[rev-vdW-DF2] bare Cu(111), ordered monolayer of the thiol C12H26S (R-SH → RS* + ½ H2, R = dodecyl), 4.55 molecules per nm², 1 per cell (remark: not checked against measurements): work function of the uncoated surface = 5.08 eV